Simulation summary

formula, symmetry, system, theory, remark, result
Hf2Nb2WC5, R3m, "B-for-C substitution (next to 3 Hf and 3 W), 1 out of 20", r²SCAN+D3(BJ)-ATM, -, electronic DOS in a window of about ±0.4 eV centered on the Fermi energy 0.265 states/eV per atom
Co3B (tricobalt boride), Pnma, -, SCAN+rVV10, doubtful: it includes the strain energy of another functional's geometry, formation energy -0.15 eV per atom
Sc25Cd2N27, R-3m, dopants on mutually distant sites, r2SCAN, -, d_min(Cd–Cd) 5.532 Å
MnPtF6, R-3, "(10-10) slab, 4.5 Å thick film", r²SCAN+rVV10, not the ground state; doubtful: it includes the strain energy of another functional's geometry, surface energy σ 0.48 J m-2
Ba2CdTe3, Pnma, "neutral Cd monovacancy, supercell size: 48 atoms", r2SCAN, -, calculated widest DOS gap near the Fermi level EF 1.292 eV; calculated occupied-unoccupied gap 0.086 eV
Ta2O5, Pmmn, "Ge substituting for O (site 1 of 3), 10% Ge", HLE17, "doubtful: the moment doesn't fit the electron count, so bands are partly filled on this k-mesh", calculated occupied-unoccupied gap 0.000 eV
Au3NbTe4, P-43m, "As-for-Te substitution, 1 out of 16", r2SCAN, -, lattice parameter a 6.264 Å; average bond length at the dopant site (4 nearest neighbors) 2.520 Å; ΔV_atom/V_atom -0.733 %
H4CdCN2OCl2, P-1, "P substituting for O, 1 in 4", LDA, -, calculated widest DOS gap near the Fermi level EF 1.390 eV; calculated occupied-unoccupied gap 0.794 eV